First-principles data

Calculations on an In atom (with a share of the trapped electrons; neighbours O at 2.12, 2.23, 2.38 and 2.51 Å; nearest metal Zn at 2.80 Å; 2.46 Å from the defect) at interstitial H (charge -1; as a hydroxyl; nearest metals Ga at 2.4 Å, In at 2.5 Å, Zn at 2.6 Å, In at 2.7 Å and Zn at 2.7 Å) in amorphous InGaZnO4 (cooled at 270 K/ps) with r2SCAN (remark: such values missed their lab check, which had only other elements; a learned potential made the glass; it may ionize in a larger cell; metals trap two of the electrons, and in HSE06 such forms are almost never as stable as charge +1; includes a lasting rearrangement of the glass) yield a ¹¹⁵In nuclear quadrupole coupling constant (C_Q) of -326 MHz and an asymmetry parameter of the nuclear quadrupole interaction of 0.39.